Computed values

r2SCAN+rVV10 shifted to the HSE06 gap run on In2ErLiCl6 (#14) finished: static refractive index n(0) = 1.98, high-frequency dielectric constant = 3.93, refractive index at 589 nm = 2.05, double refraction at long wavelengths = 0.011, birefringence Δn at 589 nm = 0.012, νd = 20
r2SCAN run on Ga2MgBa6 (#71) finished: first-neighbor distance r(Ga–Ga) = 2.50 angstrom, dNN(Ba–Ga) = 3.39 angstrom, dNN(Ba–Mg) = 3.74 angstrom
r2SCAN run on ZnRh4Y3 (#123) finished: DOS at EF = 0.32 per eV per atom
r2SCAN+U run on Mo2BiF11 (#72) finished: F 2p PDOS per atom integrated over occupied states = 5.6, normalized first moment of the occupied F 2p projected density of states about the VBM = -4.02 eV
r2SCAN run on BiSn2Ag2 (#127) finished: average Ag Bader charge = -0.23 e, average Sn Bader charge = 0.22 e, average Bi Bader charge = 0.02 e
r2SCAN run on PdRhLa2Ge4 (#38) finished: formation enthalpy = -0.91 eV atom⁻¹
r2SCAN+rVV10 run on Tl3SbS4 (#2) finished: average Tl Bader charge = 0.61 e, average Sb Bader charge = 1.63 e, average S Bader charge = -0.86 e
r2SCAN run on BiAu4Pd3 (#71) finished: mean imaginary part of the interband dielectric function from 800 to 2500 nm = 40
r2SCAN+rVV10 run on AgLaSb2 (#129) finished: interband imaginary permittivity ε″ at 0.5 eV = 19, interband imaginary permittivity ε″ at 0.75 eV = 15, interband imaginary permittivity ε″ at 1 eV = 11, interband imaginary permittivity ε″ at 1.25 eV = 9.6, interband imaginary permittivity ε″ at 1.5 eV = 12, interband imaginary permittivity ε″ at 2 eV = 13
r2SCAN run on Ga2ZnRh (#63) finished: resistivity–mean free path product along the worst axis = 17.8 ×10⁻¹⁶ Ω m²
r2SCAN run on Ru12La2Si7 (#174) finished: interband imaginary permittivity ε″ at 3 eV = 15, interband imaginary permittivity ε″ at 5 eV = 8.4
r2SCAN run on Rh2Ni2La3Ge4 (#71) finished: L* (CIELAB colour) = 73, a* coordinate in CIELAB color space = 2, CIE 1976 b* coordinate = -3, C*ab = 3
r2SCAN run on Fe14ZnAl (P4/mmm) finished: iron 3d density of states at the Fermi energy per eV per iron atom = 0.56, zinc 3d density of states at the Fermi energy per eV per zinc atom = 0.019, aluminum 3p density of states at the Fermi energy per eV per aluminum atom = 0.23
HSE06 run on AgLaBaSe2S (#63) finished: calculated Eg = 2.31 eV
r2SCAN+rVV10 run on PaLa2K2S6 (#12) finished: VBM offset between the two spin channels = 2.29 eV, absolute difference between majority- and minority-spin CBM energies = 0.08 eV
r2SCAN+rVV10 shifted to the HSE06 gap run on TmDyK2Te4 (#10) finished: static refractive index n(0) = 2.50, high-frequency dielectric constant = 6.23, refractive index at 589 nm = 2.78, double refraction at long wavelengths = 0.170, birefringence Δn at 589 nm = 0.304, direct optical absorption onset E_onset at 1 μm⁻¹ = 2.93 eV
r2SCAN run on SnAl2Ca8 (#71), 119Sn Mössbauer spectroscopy finished: tin isomer shift referenced to SnO2 or CaSnO3 = 1.77 mm/s, quadrupole splitting ΔEQ of Sn = -0.58 mm/s, Vzz(Sn) = 6.95 ×10²¹ V/m², asymmetry parameter η of the Sn EFG tensor = 0.16
r2SCAN run on TiGaGe (Cmcm) finished: mean imaginary part of the interband dielectric function from 800 to 2500 nm = 23
r2SCAN run on GaAu2SrGe (#129) finished: formation enthalpy = -0.59 eV atom⁻¹
r2SCAN run on Rh8SbTe2 (#71), 121Sb Mössbauer spectroscopy finished: chemical isomer shift of antimony with respect to InSb = 3.05 mm/s, nuclear quadrupole coupling constant of antimony = 0.56 mm/s, Vzz(Sb) = -1.29 ×10²¹ V/m², asymmetry parameter η of the Sb EFG tensor = 0.61
r2SCAN run on RbK(OH)Cl (P21/m) finished: dNN(O–H) = 0.96 angstrom, dNN(Rb–O) = 2.68 angstrom, dNN(K–O) = 2.78 angstrom, dNN(H–Cl) = 2.99 angstrom
r2SCAN+rVV10 run on Rb3CuCl4 (Pmn21) finished: Vzz(Cu) = 12.5 ×10²¹ V/m², asymmetry parameter η of the Cu EFG tensor = 0.06, abs(CQ) for Cu = 66.7 MHz, highest Cu NQR frequency = 33.4 MHz
r2SCAN+rVV10 run on Mn2YbSb2 (#164) finished: abs(CQ) for Sb = 4.69 MHz, highest Sb NQR frequency = 1.41 MHz
r2SCAN run on FeTaAs (#216) finished: average volume of tantalum atoms by Bader partitioning = 14.3 Å^3, average volume of iron atoms by Bader partitioning = 12.5 Å^3, average volume of arsenic atoms by Bader partitioning = 18.5 Å^3